Calculated properties

initially adsorbate-free Al(110) slab with O added at an areal density of 6.7 nm⁻², recoil ejection of O from the surface, primary knock-on atom O in the topmost position, 2 O–Al bonds to the slab, directed along the normal toward vacuum, 0.90 nm² cell, 0 K by DFT (r2SCAN) (remark: this method missed its lab check on differences between elements' cohesive energies) -> frozen-atom removal energy (to take neutral O far away with every atom frozen) 8.64 eV
pre-reaction complex for the gas-phase abstraction reaction NbF5 + GeH3 → NbF4 + GeH3F, spin doublet by ωB97M-V//ωB97X-D3(BJ) (remark: not checked against measurements) -> enthalpy at 298 K relative to the separated reactants -12.0 kJ/mol
aqueous cleavage of the Si-Si bond of SiF-Si across the dimer of a nine-atom cage cut from Si(100) and capped with H (a cluster model of silicon) by water, +3 explicit H2O, pure H2O, associative by ωB97M-V/C-PCM//B3LYP-D4 (remark: this method missed its lab check; the change with temperature is unreliable) -> log10 of the Eyring rate per bond in s⁻¹ (80 °C, in pure water) -1.5, log10 of the Eyring rate per bond in s⁻¹ (160 °C, in pure water) -0.5
pristine RuAl(110), surface Ru atom (bonded to 6 Al and 4 Ru, and to N of the adsorbate; 0.1 Å above the adsorbate-free surface's top heavy atom) beside intact adsorbed EtNH2, adsorbate coverage of 1.00 per nm² by r2SCAN on r2SCAN+rVV10 geometries -> Bader charge of Ru (ground state) -1.50 e, Bader charge of Ru (with the core hole, counting its charge) -1.37 e